Calculated properties

Task: estimate the PBE+U result for CdNi$_2$F$_8$ in I422.
Answer: ΔH$_f$ -1.96 eV/atom

Task: estimate the MACE-MPA-0 (machine-learned potential) result for SrMnCoAs$_2$ in I$\bar{4}$m2.
Answer: ΔH$_f$ -0.61 eV/atom

Task: estimate the rVV10 result for H$_4$FePtO$_4$ in P2/m.
Answer: volume per atom 9.1 Å3/atom

Q: What does RPBE give for AuCuSn2 in R3?
A: The volume per atom is 22.7 Å3/atom.